DFT results

At the MACE-MPA-0 (machine-learned potential) level, Ag3SbO4 in P-43n shows an isotropic shear modulus μ (Hill approximation) of 8.42 GPa, a polycrystalline Young's modulus (Hill) of 24.32 GPa, a c11 of 93.83 GPa, a c12 of 61.60 GPa, a c44 of 5.28 GPa and a maximum zone-centre phonon frequency ω_max of the modelled cell of 599.9 1/cm.

At the SevenNet-l3i5 (machine-learned potential) level, Sc2Ni2Zn in Immm shows an isotropic shear modulus μ (Hill approximation) of 30.62 GPa, a polycrystalline Young's modulus (Hill) of 84.53 GPa, a Poisson's ratio from the Hill-averaged bulk and shear moduli of 0.380, a longitudinal wave speed cL in a polycrystal of 5.307 km s⁻¹, a vt (polycrystal) of 2.332 km s⁻¹ and a Debye temperature from elastic constants of 310.5 K.

According to vdW-DF2, HfVSn2O8 in Immm has an isotropic shear modulus μ (Hill approximation) of 89.78 GPa, a polycrystalline Young's modulus (Hill) of 230.4 GPa, a maximum zone-centre phonon frequency ω_max of the modelled cell of 747.1 1/cm, a largest local spin magnetic moment μ_spin of 0.943 μB, an E_mix (ref. VSnO4 and HfSnO4, both Cmmm) of 19.09 meV/atom and a Poisson's ratio from the Hill-averaged bulk and shear moduli of 0.283.

At the SevenNet-0 (machine-learned potential) level, Sr4Ni4Sn2Si5Ge in Cm shows an isotropic shear modulus μ (Hill approximation) of 18.71 GPa, a polycrystalline Young's modulus (Hill) of 51.56 GPa, a maximum zone-centre phonon frequency ω_max of the modelled cell of 320.6 1/cm, an E_mix (ref. Sr2Ni2SnSi3 and Sr2Ni2SnGe3, both Cm) of -5.431 meV/atom, a Poisson's ratio from the Hill-averaged bulk and shear moduli of 0.378 and a longitudinal wave speed cL in a polycrystal of 4.239 km s⁻¹.

At the PET-OMat-S (machine-learned potential) level, InAl3As4 in Pmm2 shows an isotropic shear modulus μ (Hill approximation) of 35.38 GPa, a polycrystalline Young's modulus (Hill) of 89.21 GPa, a Poisson's ratio from the Hill-averaged bulk and shear moduli of 0.261, an empirically estimated Vickers hardness of 5.343 GPa, a longitudinal wave speed cL in a polycrystal of 5.143 km s⁻¹ and a vt (polycrystal) of 2.926 km s⁻¹.

According to PBEsol, disodium diselenide in P63/mmc has an isotropic shear modulus μ (Hill approximation) of 11.84 GPa, a polycrystalline Young's modulus (Hill) of 30.70 GPa, a c11 of 44.16 GPa, a c12 of 24.99 GPa, a c13 of 10.74 GPa and a c33 of 45.92 GPa.

At the PBEsol level, CuInSeS in Cc shows an isotropic shear modulus μ (Hill approximation) of 24.69 GPa, a polycrystalline Young's modulus (Hill) of 66.20 GPa, a maximum zone-centre phonon frequency ω_max of the modelled cell of 306.7 1/cm, an E_mix (ref. CuInSe2 and CuInS2, both I-42d) of 1.430 meV/atom, a Poisson's ratio from the Hill-averaged bulk and shear moduli of 0.341 and a longitudinal wave speed cL in a polycrystal of 4.358 km s⁻¹.

At the MACE-MPA-0 (machine-learned potential) level, LiSr4Nb3O12 in Im-3m shows an isotropic shear modulus μ (Hill approximation) of 69.14 GPa, a polycrystalline Young's modulus (Hill) of 173.4 GPa, a c11 of 223.9 GPa, a c12 of 64.34 GPa, a c44 of 62.84 GPa and a maximum zone-centre phonon frequency ω_max of the modelled cell of 813.5 1/cm.

According to EAM (force field), CoPt3Cu2 in Pmm2 has an isotropic shear modulus μ (Hill approximation) of 47.85 GPa, a polycrystalline Young's modulus (Hill) of 132.4 GPa, a Poisson's ratio from the Hill-averaged bulk and shear moduli of 0.383, a longitudinal wave speed cL in a polycrystal of 3.940 km s⁻¹, a vt (polycrystal) of 1.716 km s⁻¹ and a Debye temperature from elastic constants of 244.5 K.

According to PET-MAD-S 1.6+D3(BJ) (machine-learned potential), In2TeS in R3m has an isotropic shear modulus μ (Hill approximation) of 14.32 GPa, a polycrystalline Young's modulus (Hill) of 36.77 GPa, a c11 of 62.10 GPa, a c12 of 22.38 GPa, a c13 of 14.31 GPa and a c33 of 38.52 GPa.

At the PET-OMat-S (machine-learned potential) level, CdZn2Te3 in Imm2 shows an isotropic shear modulus μ (Hill approximation) of 18.46 GPa, a polycrystalline Young's modulus (Hill) of 47.88 GPa, a Poisson's ratio from the Hill-averaged bulk and shear moduli of 0.297, a longitudinal wave speed cL in a polycrystal of 3.419 km s⁻¹, a vt (polycrystal) of 1.837 km s⁻¹ and a Debye temperature from elastic constants of 193.0 K.

According to PET-OMat-S (machine-learned potential), Ti6CSb2 in Fm-3m has an isotropic shear modulus μ (Hill approximation) of 36.00 GPa, a polycrystalline Young's modulus (Hill) of 98.74 GPa, a c11 of 194.5 GPa, a c12 of 69.14 GPa, a c13 of 122.1 GPa and a c33 of 136.2 GPa.